DFT results

An O atom (bonded to 3 In and 1 Ga; 2.34 Å from the defect) at an O vacancy (charge 0; the missing O was bonded to 2 In and 2 Ga; nearest metals In at 1.8 Å, Ga at 1.8 Å, In at 2.1 Å, Ga at 2.3 Å and Ga at 3.7 Å) in amorphous oxide of In and Ga in the atomic ratio 2:1 was studied in r2SCAN (remark: such values missed their lab check; a learned potential made the glass), where its nuclear quadrupole coupling constant C_Q of ¹⁷O equals 3.81 MHz and its EFG asymmetry parameter η equals 0.62. A Zn atom (bonded to 5 O; 3.15 Å from the defect) at interstitial H (charge +1; as a hydroxyl; nearest metals Ga at 2.5 Å, In at 2.7 Å, Ga at 2.9 Å, In at 3.1 Å and Zn at 3.1 Å) in amorphous InGaZnO4 (cooled at 3 K/ps) was studied in LAK on r²SCAN geometries (remark: such values missed their lab check; a learned potential made the glass), where its electric quadrupole interaction constant C_Q(⁶⁷Zn) equals -14.3 MHz. In-O cleavage by HCl(aq) in a model of In silicate (cluster: [In(OH)$_3$-OSi(OH)$_3$]⁻) (3 extra explicit H2O, [etchant] = 1 M (pre-associated), not the lowest path found, metal first coordinates the incoming group) was studied in LC-ωPBE-D3(BJ)/SMD//B3LYP-D4 (remark: this method missed its lab check; the metal has fewer neighbors than in many solids, so may react far more easily than its film; the metal may hold too few waters; ωB97M-V's barriers on metals are below measured ones; forms with a further bridge, which can be much lower, were left out), where its Gibbs free energy of activation ΔG‡ at 25 °C for the greatest climb from the reactants or any previously reached minimum equals 28.1 kJ mol⁻¹. An O atom (of a hydroxyl; neighbours Zn at 2.06 Å (which has 5 O), Zn at 2.14 Å (6 O), In at 2.18 Å (6 O); H at 0.972 Å; 0.97 Å from the defect) at interstitial H (charge +1; as a hydroxyl; nearest metals Zn at 2.5 Å, Zn at 2.5 Å, Zn at 2.5 Å, In at 2.7 Å and In at 2.8 Å) in amorphous oxide of In and Zn in the atomic ratio 1:1 was studied in r2SCAN (remark: such values missed their lab check; a learned potential made the glass; includes a lasting rearrangement of the glass), where its nuclear quadrupole coupling constant C_Q of ¹⁷O equals -6.44 MHz and its EFG asymmetry parameter η equals 0.04.